DFT results

We ran r²SCAN+rVV10 on RbCdAs (space group P63/mmc) and found that its volume per atom is 31.4 A^3/atom.
We ran r²SCAN+U on NaYMgWO6 (space group #4) and found that its volume per atom is 11.4 A^3/atom.